Zn3BN3 in P4/mmm by r2SCAN (remark: doubtful: it includes the strain energy of another functional's geometry) => formation energy -0.12 eV atom⁻¹
NbC in P-6m2, on the lattice of NbN by PBE => DOS within ~0.2 eV of E$_{F}$ 0.731 states/eV per atom, Fermi velocity averaged over the Fermi surface 4.061 10⁵ m/s
Ga$_{6}$NP$_{5}$ in C222, No. 21 by PBE => electron band mass 0.10 mₑ
Li$_{8}$O$_{6}$V in R$\bar{3}$, No. 148, +0.75% equibiaxial strain in (0001) by PW91 (remark: doubtful) => spin polarisation near the Fermi level 98.91 %